## Pt2S2SeTe (P3m1, No. 156)
HSE06+D3(BJ) results
electronic density of states near the Fermi level (within about 0.4 eV): 0.156 states/eV per atom

## CaFe4O12Sr3 (P4/mmm, No. 123), neutral oxygen vacancy defect (site 2 of 3), 40 atoms per supercell
r2SCAN results
electronic density of states near the Fermi level (within about 0.4 eV): 0.179 states/eV per atom
spin polarization P close to the Fermi level: -21.18 %
largest local magnetic moment (spin contribution): 3.533 Bohr magnetons

## Ba2In4SnZn3 (P-4m2, No. 115)
r2SCAN+SOC results
electronic density of states near the Fermi level (within about 0.4 eV): 0.368 states/eV per atom

## AgCu6In (P-6m2, No. 187), neutral carbon interstitial, 24 atoms per supercell
r2SCAN+rVV10 results
electronic density of states near the Fermi level (within about 0.4 eV): 0.262 states/eV per atom

## Nb2SbTi (P42/mmc, No. 131)
optPBE-vdW results
electronic density of states near the Fermi level (within about 0.4 eV): 1.105 states/eV per atom

## Ca2MgPd3Sb4 (P-4m2, No. 115)
r2SCAN+SOC results
electronic density of states near the Fermi level (within about 0.4 eV): 0.343 states/eV per atom

## AlBa2 (I4/mmm, No. 139)
r2SCAN+SOC results
electronic density of states near the Fermi level (within about 0.4 eV): 0.833 states/eV per atom

## IrRu4 (R-3m, No. 166), platinum on the iridium site, 1/7 substitution
HSE06 results
electronic density of states near the Fermi level (within about 0.4 eV): 0.798 states/eV per atom